Task: estimate the harmonic transition-state theory on r2SCAN+rVV10//rev-vdW-DF2 result for the reaction Si(CH3)(N(C(CH3)(NCH3))(CH3))* → SiN(C(CH3)(NCH3))(CH3)* + CH3* on Ru(0001) (remark: the same calculation in rev-vdW-DF2 missed its lab check on barriers).
Answer: log₁₀ of the forward rate constant k$_f$ (s⁻¹) at 200 °C -0.6, log₁₀ of the forward rate constant k$_f$ (s⁻¹) at 300 °C 1.8, log₁₀ of the forward rate constant k$_f$ (s⁻¹) at 400 °C 3.4 and log10 of the reverse reaction rate per site in s⁻¹ at unit coverages and 300 °C 3.7

Task: estimate the harmonic transition-state theory on optB88-vdW//rev-vdW-DF2 result for the surface step CHCHCHCCHCHC* + O* → CCHCHCCHCHC* + OH* on the (211) face of rhodium (remark: the same calculation in rev-vdW-DF2 missed its lab check on barriers).
Answer: log₁₀(k$_1$/s⁻¹), forward step, per site with θ = 1 for each adsorbed reactant, T = 200 °C -1.6, log₁₀(k$_1$/s⁻¹), forward step, per site with θ = 1 for each adsorbed reactant, T = 300 °C 1.0, log₁₀(k$_1$/s⁻¹), forward step, per site with θ = 1 for each adsorbed reactant, T = 400 °C 2.7 and log10 of the reverse reaction rate per site in s⁻¹ at unit coverages and 300 °C -5.0